Computed values

clean, 2×1-reconstructed (001) face of silicon, band of the Ge-Si stretch of SiH3 bonded to Ge (mixed with the motion of the slab's own bonds; one mode per cell) at the reacting site after the step SiH4(g) → SiH3* + H* (at neighbouring atoms of two dimers in one row (bare Si and bare Ge)), 2.4 nm² cell by rev-vdW-DF2 (remark: the product may have lower forms) => avg. bond length (stretching bonds) 2.387 angstrom
hydroxylated α-Al2O3(0001), with 15.3 bridging OH per nm², band of the O-H stretch of weakly hydrogen-bonded OH bonded to two Al (one mode per cell) at the reacting site before the step O-HfCl3* + H2O → O-HfCl2(OH)* + HCl (earlier: HfCl4 binds at O-H and loses Cl as HCl), 1.4 nm² cell by DFT-PBEsol => avg. bond length (stretching bonds) 0.978 angstrom
α-cristobalite SiO$_2$(101) surface with 4.9 single silanol groups per nm², band of the Si-O stretch of OH bonded to Si (mixed with the motion of the slab's own bonds; the higher in wavenumber of 2 such; one mode per cell) at the reacting site after the step O-SiH3* + H2O → O-SiH2(OH)* + H2 (earlier: SiH3(NiPr2) binds at O-H and loses NiPr2 as HNiPr2), 1.6 nm² cell by rev-vdW-DF2 (remark: the product may have lower forms) => avg. bond length (stretching bonds) 1.630 angstrom
β-Si$_3$N$_4$(0001) functionalized with NH$_2$ at 6.0/nm² and NH at 6.0/nm², band of the C-H stretch of CH3 bonded to N (the highest in wavenumber of 3 such; 3 modes per cell) at the reacting site after the step N-H* + Hf(NMe2)4 → N-Hf(NMe2)3* + HNMe2, 1.5 nm² cell by DFT-PBEsol (remark: the product may have lower forms) => avg. bond length (stretching bonds) 1.103 angstrom
hydroxylated monoclinic HfO2(-111), with 2.3 terminal OH and 2.3 bridging OH per nm², band of the C-O stretch of CO bonded to Mo (the higher in wavenumber of 2 such; one mode per cell) at the reacting site after the step Mo(CO)6 → Mo(CO)5* + CO, 1.3 nm² cell by r2SCAN+rVV10 (remark: the product may have lower forms) => avg. bond length (stretching bonds) 1.145 angstrom, interatomic force constant along the bond axis, from the Cartesian Hessian 104.3 eV/Å²
H-saturated Si$_{0.5}$Ge$_{0.5}$(100)-(2×1) with one H per dimerized surface atom, band of the Mo-Cl stretch of Cl bonded to Mo (mixed with the skeletal bend at Mo bonded to Cl, two O and Si; one mode per cell) at the reacting site after the step Si-H* + MoO2Cl2 → Si-MoO2Cl* + HCl, 1.2 nm² cell by rev-vdW-DF2 (remark: one random arrangement of the alloy; the product may have lower forms) => avg. bond length (stretching bonds) 2.277 angstrom
H-passivated Ge(001)-2×1, band of the antisymmetric Ge-H stretch of GeH2 bonded to two Ge (2 modes per cell) at the reacting site before the step H* + H* → H2(g) (with both atoms from the first of two neighbouring top atoms that aren't dimerised (GeH-H and GeH-H); each site atom also has an outer H), 2.6 nm² cell by rev-vdW-DF2 => avg. bond length (stretching bonds) 1.549 angstrom
AlN(10$\bar{1}$0) surface with each top-layer Al capped by one OH and each top-layer N by one H, band of the Al-O stretch of OH bonded to Al (one mode per cell), 0.9 nm² cell by r2SCAN+rVV10 => avg. bond length (stretching bonds) 1.736 angstrom, interatomic force constant along the bond axis, from the Cartesian Hessian 19.2 eV/Å², relative weight of the specified vibration in the band 68 %
clean Si0.75Ge0.25(001)-2×1, band of the Si-Ge stretch of GeH3 bonded to Si (mixed with the motion of the slab's own bonds; one mode per cell) at the reacting site after the step GeH4(g) → GeH3* + H* (at the two atoms of one dimer (bare Si and bare Si)), 2.4 nm² cell by rev-vdW-DF2 (remark: the product may have lower forms) => avg. bond length (stretching bonds) 2.388 angstrom
OH-terminated 4H-SiC(0001) (one OH per surface Si atom), band of the O-H stretch of hydrogen-bonded OH bonded to Si (12 modes per cell), 1.0 nm² cell by DFT-PBEsol (remark: an idealized termination) => avg. bond length (stretching bonds) 0.986 angstrom
Ru(0001) with no preadsorbed species, band of the symmetric C-H stretch of CH3 bonded to O (one mode per cell) at the reacting site before the step OMe* + H* → MeOH (earlier: MeOH dissociates at a bond to H), 1.0 nm² cell by r2SCAN+rVV10 => avg. bond length (stretching bonds) 1.093 angstrom, interatomic force constant along the bond axis, from the Cartesian Hessian 29.9 eV/Å²
TiN(111), with a full layer of NH in the places of the next N, band of the N-H stretch of NH bonded to three Ti (12 modes per cell), 0.9 nm² cell by DFT-PBEsol (remark: an idealized termination) => avg. bond length (stretching bonds) 1.024 angstrom